Calculated properties

compound  case  method  a-axis length [Å]  distance between the outermost atomic planes [Å]
Si3H  isolated sheet  rev-vdW-DF2  3.848  10.11